DFT-PBEsol gives the band of the Si-O stretch of O bonded to Hf and Si (mixed with the Hf-O stretch of O bonded to Hf and Si; one mode per cell) at the reacting site before the step Hf-O-H* + TiCl4 → Hf-O-TiCl3* + HCl (earlier: HfCl4 binds at O-H and loses Cl as HCl, then H2O replaces the grafted group's Cl with OH, releasing HCl (three times)) on α-cristobalite SiO2(101) with 4.9 single silanols per nm² (1.6 nm² cell) (remark: not checked against measurements) an infrared intensity (per cell, field normal to the surface) of 230 km/mol.
RPBE//rev-vdW-DF2 gives the dissociation of adsorbed SiHCl3 into adsorbed SiCl3 and H on the N-covered, Si-terminated Mo3Si(110) surface (11.8 N nm⁻²) (lateral cell area: 1.35 nm²) (remark: not checked against measurements; the surface itself rearranges; the layer rearranges into a lower form than its reference; the layer rearranges into a higher form than its reference, and a lower one may exist; the layer has a lower arrangement that the search missed; may include a further rebuilding of the surface) a reaction energy (each species adsorbed separately) of -1.41 eV.